Computed values

With GGA-PBEsol, we obtain for MgLi2SiS4 (I-42m, #121) a unit-cell edge length a of 5.373 Å, a unit-cell edge length c of 10.92 Å, a ρ_calc of 2.048 g/cm3 and a ⟨dNN⟩ of 2.242 Å.
Calculations on Zr12AlSi5C6 (P-62m, #189) with r²SCAN yield a heat of formation of -0.86 eV/atom.
With HSE, we obtain for Li2BaNb2O7 (I4/mmm) (on the lattice of Li2SrNb2O7) a calculated smallest valence-to-conduction band gap at the same k-point of 3.362 eV.
With PET-MAD-S 1.6 (machine-learned potential), we obtain for ordered Sn1.5Ge1.5Pb (R3m, #160) a second-order elastic constant C44 of 16.73 GPa, a Poisson's ratio (Hill) of 0.310, an aggregate compressional wave velocity VP of 3.337 km/s, a transverse sound velocity vt of the polycrystalline aggregate of 1.751 km/s and an elastic Debye temperature θD of 183.1 K.